* Pb2MnNpS5 (No. 36): r²SCAN electrons per atom (filled shells, Pb 6s) 1.9, band centre from the valence band top (filled shells, Pb 6s) -6.99 eV, electrons per atom (filled shells, Pb 6p) 1.4, electrons per atom (filled shells, Mn 3d) 5.3, band centre from the valence band top (filled shells, Mn 3d) -2.39 eV, electrons per atom (filled shells, Np 6d) 2.3
* MoFeP (No. 189): r²SCAN formation energy -0.43 eV/atom
* Y3ZnGa3Ge2 (No. 189): r²SCAN colour CIELAB (L*) 79, colour CIELAB (a*) 0.00, colour CIELAB (b*) -4, colour CIELAB (C*) 4
* C13H9BrN2O2 (No. 4): r2SCAN+rVV10 field gradient Vzz (Br) 72.7 ×10²¹ V/m², field gradient's asymmetry (Br) 0.08, quadrupole coupling size (Br) 543 MHz, highest NQR line (Br) 272 MHz
* Rb2ThI5Br (No. 107): r2SCAN+rVV10 shifted to the HSE06 gap refractive index at 589 nm (across c) 2.04, refractive index at 589 nm (along c) 2.01
* Li2LaYTe4 (No. 10): r2SCAN+rVV10 volume 29.9 Å³/atom
* CaLaPtAu (F-43m): r²SCAN colour CIELAB (L*) 72, colour CIELAB (a*) -4, colour CIELAB (b*) 6, colour CIELAB (C*) 7
* Sc5NiZn4 (P4/mmm): r²SCAN mean Bader basin volume (Sc) 12.0 Å³, mean Bader basin volume (Ni) 22.5 Å³, mean Bader basin volume (Zn) 24.1 Å³
* Cs3CuZn2F9 (No. 12): r2SCAN+U field gradient Vzz (Cu) 21.4 ×10²¹ V/m², field gradient's asymmetry (Cu) 0.05, quadrupole coupling size (Cu) 114 MHz, highest NQR line (Cu) 56.9 MHz, field gradient Vzz (Zn) 6.38 ×10²¹ V/m², field gradient's asymmetry (Zn) 0.10
* K2ZnSiTe4 (No. 121): r2SCAN+rVV10 shear modulus 14.9 GPa, Young's modulus 36.9 GPa, Poisson ratio 0.24, density 4.56 g/cm³, hydrostatic bulk modulus 23.2 GPa, universal anisotropy index 0.35
* LiRu2B2 (P4/mbm): r²SCAN theoretical band gap 0.00 eV
* NdV2O6(IO3) (Pbcm): r²SCAN (remark: 4f levels left out) energy above hull 0.0 meV/atom, density 4.68 g/cm³, formation energy with spin-orbit coupling -2.234 eV/atom
* Nd2ThPN5 (No. 140): r²SCAN formation energy -1.54 eV/atom
* ordered LiTa0.5Nb0.5S2 (No. 187): r2SCAN + SOC r2SCAN gap with the coupling 0.78 eV
* Sr2AgZn3Sn4 (No. 115): r²SCAN states at the Fermi level per eV per atom of its element (Sr 4d) 0.30, states at the Fermi level per eV per atom of its element (Ag 4d) 0.081, states at the Fermi level per eV per atom of its element (Zn 3d) 0.011, states at the Fermi level per eV per atom of its element (Sn 5s) 0.043, states at the Fermi level per eV per atom of its element (Sn 5p) 0.44
* Ca3GaGe3 (Imm2): r²SCAN field gradient Vzz (Ga) -1.83 ×10²¹ V/m², field gradient's asymmetry (Ga) 0.47, quadrupole coupling size (Ga) 7.58 MHz, highest NQR line (Ga) 3.93 MHz
* Mg4Pd15Sn (No. 123): r²SCAN field gradient Vzz (Sn) -0.73 ×10²¹ V/m², field gradient's asymmetry (Sn) 0.00
* Sc3BiP2 (P63/mmc): r²SCAN theoretical band gap 0.00 eV
* K3(B12H12)Br (R-3m): r²SCAN field gradient Vzz (K) -1.26 ×10²¹ V/m², field gradient's asymmetry (K) 0.26, quadrupole coupling size (K) 1.83 MHz, highest NQR line (K) 0.927 MHz, field gradient Vzz (Br) -1.88 ×10²¹ V/m², field gradient's asymmetry (Br) 0.00
* Sc6BTe5 (No. 12): r²SCAN bulk modulus 60 GPa
* ScMgNi (No. 63): r²SCAN formation energy -0.31 eV/atom
* Lu2Ni2In (Cmmm): r²SCAN (remark: metallic, and in good metals electrons carry most of the heat) bulk over shear modulus 2.10, longitudinal sound speed 3.84 km/s, transverse sound speed 2.07 km/s, mean sound speed 2.31 km/s, Debye temperature 258 K, minimum lattice thermal conductivity 0.62 W/(m K)
* VFeBeGa (No. 216): r²SCAN colour CIELAB (L*) 78, colour CIELAB (a*) -1, colour CIELAB (b*) 1, colour CIELAB (C*) 2
* Ba2YInSe5 (No. 36): r2SCAN+rVV10 shifted to the HSE06 gap refractive index at long wavelengths 2.47, electronic permittivity 6.09, refractive index at 589 nm 2.72, birefringence at long wavelengths 0.063, birefringence at 589 nm 0.084, onset of direct absorption at 1 per μm 2.16 eV
* RbBrO3 (R3m): r²SCAN hole mass (in the ab plane) 4.6 m_e, hole mass (along c) 1.4 m_e
* Hf2Pt3Au3 (R32): r²SCAN nearest neighbours (Pt–Au) 2.62 Å, nearest neighbours (Hf–Pt) 2.88 Å
* Sr3Ag2O4Br2 (No. 139): HSE06 theoretical band gap 0.00 eV
* mercury chromite (HgCr2O4) (No. 227): r2SCAN+U net magnetic moment 0.86 μB/atom
* K3YIn2O6 (C2/m): r²SCAN electrons per atom (filled shells, In 5p) 0.7, band centre from the valence band top (filled shells, In 5p) -2.21 eV, electrons per atom (filled shells, O 2p) 5.1, band centre from the valence band top (filled shells, O 2p) -1.15 eV
* Rb2NpI5Cl (No. 107): r2SCAN+rVV10 nearest neighbours (Np–Cl) 2.56 Å, nearest neighbours (Np–I) 2.95 Å, nearest neighbours (Rb–I) 4.01 Å
* Y3Mg2Au3Cd (No. 38): r²SCAN mean Bader basin volume (Y) 16.8 Å³, mean Bader basin volume (Mg) 7.5 Å³, mean Bader basin volume (Au) 37.7 Å³, mean Bader basin volume (Cd) 24.4 Å³
* Ac2IF5 (No. 71): r²SCAN volume 21.1 Å³/atom